Simulation summary

According to r2SCAN+rVV10, MoO2Cl2 adsorbed on a full inhibitor layer of benzenethiol (bound by PhSH → C6H5S* + ½ H2; 2.0 per nm²) on clean (110) facet of Mo (lateral cell area: 1.54 nm²) (remark: the inhibitors move aside, over an unknown barrier) has a d(O_ads–Mo_surf), shortest of 2.06 Å, a minimum distance between molybdenum atoms of the molecule and surface molybdenum atoms of 2.71 Å, a h(Mo) of the precursor above the uppermost heavy atom of the unperturbed layer of 0.3 Å and a total Bader charge of the adsorbed molecule of -1.48 e.